Calculated properties

r²SCAN run on FeNiB2 (Amm2) finished: magnetization M = 0.00 μB/atom
HSE06 run on LuAgF4 (P-1) finished: formation energy from the elements = -3.17 eV atom⁻¹
PBE run on CsCu₂I₃ (Cmcm) finished: formation energy from the elements = -0.63 eV atom⁻¹
r2SCANh run on lithium zinc chloride (Li₂ZnCl₄) (I4̄) finished: magnetization M = 0.00 μB/atom
r²SCAN run on CsYCd₃S₅ (R3m) finished: theoretical band gap = 2.11 eV
r²SCAN run on PrAg₄Zn (P6₃mc) (remark: 4f moments left out) finished: magnetization M = 0.00 μB/atom
r²SCAN run on Zr₃Bi (Pm3̄m) finished: largest atom-resolved magnetic moment = 0.11 μB, magnetization = 0.06 T, magnitude of the spin polarisation P at the Fermi energy = 1 %, energy gain of the FM state over the most stable alternative spin configuration = 0.5 meV per magnetic atom
PBE run on Ba₂LuUO₆ (P2₁/c) finished: theoretical Eg (direct) = 0.89 eV
r²SCAN run on Ti₃In (Pm3̄m) finished: formation energy from the elements = -0.19 eV atom⁻¹
r²SCAN run on EuYb₂P₂ (P3̄m1) finished: density = 6.96 g/cc, decomposition energy (negative if stable) = 77 meV atom⁻¹, cohesive energy = 3.93 eV atom⁻¹, total DOS at the Fermi energy = 0.91 per eV per atom
PBE run on Na2Li2Ba (I4/mmm) finished: magnetization M = 0.00 μB/atom
r2SCAN+U run on LiAgCr₂O₄ (P3̄m1) finished: magnetization M = 0.00 μB/atom